ligand-exchange intermediate for ScBr3(g) + TiCl4(g) → ScBr2Cl(g) + TiBrCl3(g), singlet, with both the old and the new bonds by ωB97X-D3(BJ) -> d(Sc–Br) for the bond broken by the reaction 2.58 angstrom, MBO of the Sc–Br bond that breaks in the reaction 0.58, d(Ti–Cl) for the bond broken by the reaction 2.54 angstrom, MBO of the Ti–Cl bond that breaks in the reaction 0.53, distance between the Sc and Cl atoms that become bonded in the reaction 2.39 angstrom, MBO of the Sc–Cl bond that forms in the reaction 0.66